DFT results

Calculations on the reaction [C4H9S]* + GaMe3 → Me* + [C4H9S]GaMe2 (GaMe3 = trimethylgallium) at a full inhibitor layer of butanethiol (bound by BuSH → C4H9S* + ½ H2; 5.6 per nm²) on bare (100) face of TiN (cell footprint 1.78 nm², gas pressure set to 10 Pa) with transition-state theory on r2SCAN+rVV10 (remark: not checked against measurements; from a constrained structure, not a true saddle; the products lie above the transition state; the reference layer relaxed to a lower form; the top may be a constrained point on the way into the layer; with estimated vibrations) yield a lg of the reactive collision probability at the surface at 250 °C of -21.2.